Computed values

the reaction MoH2(Cp)* → MoH2* + (Cp)* on Mo(321) was studied in harmonic transition-state theory on RPBE//rev-vdW-DF2 (remark: the barrier may be far too high, as the path may not begin at the reactant's lowest pose; DFT didn't follow the whole path), where its log10 of the forward rate constant in s⁻¹ (200 °C) equals 1.3, its log10 of the forward rate constant in s⁻¹ (300 °C) equals 3.6, its log10 of the forward rate constant in s⁻¹ (400 °C) equals 5.3 and its log10 of the backward rate constant in s⁻¹ (300 °C, per site at unit coverages) equals -2.7.
the reaction CH3C(C)C* → CH3CC* + C* on Ru(0001) was studied in harmonic transition-state theory on rev-vdW-DF2 (remark: this method missed its lab check on barriers), where its log10 of the forward rate constant in s⁻¹ (200 °C) equals 5.0, its log10 of the forward rate constant in s⁻¹ (300 °C) equals 6.5, its log10 of the forward rate constant in s⁻¹ (400 °C) equals 7.6 and its log10 of the backward rate constant in s⁻¹ (300 °C, per site at unit coverages) equals 3.4.